crystal	space group	method	enthalpy of mixing ΔH_mix from the C2/c end members CsKO2 and RbKO2 [meV atom⁻¹]
CsRbK2O4	C2	SCAN	2.110